We ran r2SCAN on nickel dissolved at low concentration in A15 Cr and found that its volume change per Ni atom substituting for Cr is -1.5 Å^3.